r2SCAN+rVV10 gives a lone Mo atom adsorbed on F-covered Si(100)-2×1 (two F per dimer, one on each Si atom) (including reactions with the surface) (remark: this method missed its lab check; an atom lies within the surface; it reacts with the surface, and a lower structure may well be missing) an Eb = E_slab + E_atom − E_slab+atom of 2.85 eV.
RPBE predicts that a single Cu atom adsorbed on clean TiN(100) (unreacted adsorbed state) (remark: the same calculation in r2SCAN+rVV10 missed its lab check) has an Eb = E_slab + E_atom − E_slab+atom of 1.30 eV.
HSE06+D3(BJ)//r2SCAN+rVV10 predicts that a single Cu adatom on α-cristobalite SiO2(101) with 4.9 Si-CH3 per nm² (unreacted adsorbed state) (remark: the same calculation in r2SCAN+rVV10 missed its lab check) has an Eb = E_slab + E_atom − E_slab+atom of 0.24 eV.